Computed values

TiFeNi<sub>14</sub> [P4/mmm, No. 123] by r2SCAN meta-GGA -> mean Bader atomic volume of titanium 8.7 Å3, mean Bader atomic volume of iron 10.0 Å3, mean Bader atomic volume of nickel 11.1 Å3
CaY4 [I4/m] by r2SCAN meta-GGA -> elastic constant C<sub>11</sub> 53.0 GPa, elastic constant C<sub>12</sub> 23.4 GPa, elastic constant C<sub>13</sub> 22.9 GPa, elastic constant C<sub>33</sub> 57.8 GPa, elastic constant C<sub>44</sub> 29.5 GPa, elastic constant C<sub>66</sub> 21.6 GPa
Sc<sub>2</sub>Rh<sub>2</sub>O<sub>7</sub> [Fd-3m, No. 227] by r2SCAN meta-GGA -> zz component of the Sc electric-field-gradient tensor in its principal axis system -4.30 ×10²¹ V/m², Sc quadrupolar asymmetry parameter η<sub>Q</sub> 0.00, magnitude of the Sc quadrupole coupling constant 22.9 MHz, highest ν<sub>NQR</sub>(Sc) 4.91 MHz, zz component of the Rh electric-field-gradient tensor in its principal axis system -6.91 ×10²¹ V/m², Rh quadrupolar asymmetry parameter η<sub>Q</sub> 0.00
Cs<sub>5</sub>IO<sub>6</sub> [C2/m, No. 12] by r2SCAN meta-GGA -> atomic volume 23 Å3/atom